According to r²SCAN, Sr2Sn (space group #62) has a crystallographic density D_x of 4.25 g/cm3, an energy relative to the most stable decomposition products of -65 meV per atom and a cohesive energy (E_coh) of 3.04 eV per atom. Measurements on Sr2Sn (Pnma) find a density of 4.29 g/cm³ (NiSiTi type, X-ray diffraction). At the r²SCAN level, Hf2TlC (space group #194) shows a crystallographic density D_x of 13.41 g/cm3, an energy relative to the most stable decomposition products of -41 meV per atom, a cohesive energy (E_coh) of 6.33 eV per atom and a density of states at the Fermi energy of 0.23 per eV per atom. Experiment gives it a density of 13.65 g/cm³ (M2AX (211 MAX phase), theoretical density from lattice parameters). According to r²SCAN, SrBi2O6 (space group P-31m) has a bulk modulus K of 83 GPa. According to r²SCAN, Ti2NbB4 (space group Imm2) has a mean atomic volume of 9.9 A^3/atom.